Simulation summary

At the DFT-r2SCAN level, La6CO2N3 (space group C2/m) shows a g(E<sub>F</sub>) of 0.18 per eV per atom.